DFT-LDA gives hexagonal HfB2 (ε_biax = +2.4% in the (0001) plane, all other strains zero) a frequency of the lowest Γ-point optical mode (negative values denote imaginary frequencies) of 439.6 cm⁻¹.
DFT (PBE) gives Hf2Au (space group I4/mmm, tetragonal) (under biaxial strain of +3% in the (001) plane) a frequency of the lowest Γ-point optical mode (negative values denote imaginary frequencies) of 71.52 cm⁻¹.
SevenNet-0 (machine-learned potential) predicts that RuZrTiN3 (space group P3m1, trigonal) has a frequency of the lowest Γ-point optical mode (negative values denote imaginary frequencies) of 18.99 cm⁻¹.
DFT (PBEsol) predicts that In2GaAlN4 (space group I-4, tetragonal) (under biaxial strain of +1.5% in the (001) plane) has a frequency of the lowest Γ-point optical mode (negative values denote imaginary frequencies) of 145.0 cm⁻¹.